Simulation summary

compound & symmetry & theory & result \\
\hline
Ta₃Cr₅N₄ & No. 99 & r²SCAN & volume 11.0 Å³/atom \\
C₂H₁₂FeN₁₀O₆ & No. 2 & r2SCAN+rVV10 & plasma frequency 0.67 eV; rms Fermi velocity 1.72 ×10⁵ m/s; resistivity times mean free path 205 ×10⁻¹⁶ Ω m²; lowest plasma frequency 0.12 eV; highest plasma frequency 1.14 eV; resistivity times mean free path along best axis 72.4 ×10⁻¹⁶ Ω m² \\
Ca5Ni2Sb & I4/mcm & r²SCAN & states at Fermi level with spin-orbit coupling 0.51 per eV per atom \\
La₃SbS₂ & No. 71 & r2SCAN+rVV10 & electrons per atom (filled shells, La 5d) 2.0; electrons per atom (filled shells, La 4f) 0.2; band centre from the Fermi level (filled shells, La 4f) -2.26 eV; electrons per atom (filled shells, Sb 5s) 1.4; band centre from the Fermi level (filled shells, Sb 5s) -9.36 eV; electrons per atom (filled shells, Sb 5p) 3.6 \\